Computed values

Q: What does r²SCAN+rVV10 give for a free-standing (010) film of 7 cation layers cut from brookite (Pbca) TiO2 (indexed on a 9.2 × 5.4 × 5.1 Å cell, bare) (remark: not checked against measurements; the k-mesh can miss a band edge)?
A: The ionisation energy (mean of both faces) is 7.54 eV, the electron affinity (mean of both faces) is 4.54 eV and the calculated band gap (counting any surface states) is 3.01 eV.

Task: estimate the PBEsol at r²SCAN's lattice result for a C substitutional on O paired with the Li interstitial in low quartz (silica) (charge -1, C1 symmetry, local vibrational mode: the only one, in a phonon gap) (remark: its lab check passed, but had no case like this).
Answer: harmonic wavenumber 1010 cm-1

Task: estimate the r²SCAN-D4//PBE0-D3(BJ) result for the gas-phase reaction Se(vinyl)2 → SeH(vinyl) + C2H2 (remark: not checked against measurements).
Answer: reaction enthalpy at 298 K 160.9 kJ/mol

Q: What does r²SCAN give for one extra H2O molecule (intact or dissociated into two OH groups) in amorphous In-Ga-Zn-O (In:Ga:Zn = 1:3:6) (at a site beside a void where it rests at charge 0 as two hydroxyls, with O bonded to Zn at 2.01 Å, Zn at 2.22 Å, In at 2.28 Å, and O bonded to Ga at 2.06 Å, In at 2.17 Å, In at 2.20 Å, Fermi level at the conduction band minimum, against water vapour) (remark: a learned potential made the glass; not checked against measurements, and a related check on crystals missed; without dispersion; one site in one model)?
A: The formation energy (charge 0) is -1.05 eV.